Calculated properties

[RPBE] Fe4In (I4/m), (100) surface: adsorption energy of O by RPBE = -0.43 eV, adsorption energy of C by RPBE = 1.74 eV, adsorption energy of C less that of O by RPBE = 2.167 eV
[DFT (r2SCAN)] K2CeO3 (C2/m): density = 4.21 g/cm³, energy above competing phases = -122 meV/atom, cohesive energy = 5.01 eV/atom
[the study of doping limits (r²SCAN+rVV10, against HSE06's band edges)] Ag2HgGeTe2S2 (Pmn21): p-type doping limit above the valence-band top = 0.28 eV, n-type doping limit below the conduction-band bottom = 0.361 eV
[DFT (r2SCAN)] Hf4 O1 (#215), without spin polarization: density = 11.96 g/cm³, cohesive energy = 6.62 eV/atom, states at Fermi level = 1.30 per eV per atom
[DFT (r2SCAN)] ZrNbGe (I4/mmm): formation energy = -0.78 eV/atom
[hybrid DFT (HSE06)] Ge2 N6 Sr5 (#15): volume = 17.4 Å³/atom
[r²SCAN+D4] Cl2 Ge1 Tb2 (#164): volume = 26.7 Å³/atom
[DFT (r2SCAN)] ordered GaSb0.5As0.5 (102) (#122): adsorption energy of whole CH4 in r2SCAN = -0.09 eV
[DFT (r2SCAN)] MgV2Ru3 (P-3m1), (0001) surface: surface energy = 2.48 J/m2
[DFT-PBEsol] Fe7Ge3 (R-3m): magnetic moment = 0.00 μB/atom
[r²SCAN+rVV10, with faces that a learned potential relaxed and DFT didn't] α-BaZn2As2 (Pnma), face: (1 0 0): formation energy of a 5 nm particle, from slabs that a learned potential relaxed and DFT didn't = -0.702 eV per atom
[r²SCAN+rVV10] Ca4N2S (Cmcm): formation energy = -1.42 eV/atom
[r²SCAN+U] rubidium tetratitanate (#12): density = 4.00 g/cm³, energy above competing phases = -7 meV/atom
[the study of adsorption in HSE06+D4 (starting from r²SCAN's structures)] rock-salt strontium oxide (100) (#225): adsorption energy of F by HSE06+D4 = 0.906 eV
[DFT (r2SCAN)] Al3 Gd1 (#194): root-mean-square Fermi velocity = 5.70 10⁵ m/s, plasma frequency along a = 2.78 eV, plasma frequency along b = 2.78 eV, plasma frequency along c = 5.01 eV
[HSEsol] Be16 Hg16 O1 Te31 (#5): volume = 27.0 Å³/atom
[DFT (r2SCAN)] Co2 Fe3 (#166): density = 8.29 g/cm³, energy above competing phases = 34 meV/atom, cohesive energy = 4.84 eV/atom, states at Fermi level = 0.42 per eV per atom
[DFT (r2SCAN)] bixbyite scandium oxide: density = 3.85 g/cm³, energy above competing phases = -898 meV/atom, cohesive energy = 7.17 eV/atom [lab value: density 3.86 g/cm³ (cubic, 293 K), cohesive energy 7.07 eV per atom (heats of formation)]
[r²SCAN+rVV10] Al1 As2 Na3 (#72): magnetic moment = 0.00 μB/atom
[DFT (r2SCAN)] silver ditungstate (#2): formation energy = -1.75 eV/atom
[G0W0@r²SCAN (with r²SCAN's spin-orbit coupling added)] Ba2 Ge1 P2 (#14): computed least direct gap by G0W0 with spin-orbit coupling = 1.33 eV, computed excess of the least direct gap over the band gap by G0W0 with spin-orbit coupling = 0.24 eV
[DFT (r2SCAN)] Ac5 Ga1 Te4 (#87): bulk modulus = 49 GPa
[DFT (r2SCAN)] Fe2 Si1 V1 (#225): bulk modulus = 208 GPa
[hybrid DFT (HSE06)] O4 Pr1 Sc1 Sr1 (#19) (remark: 4f moments left out): magnetic moment = 0.00 μB/atom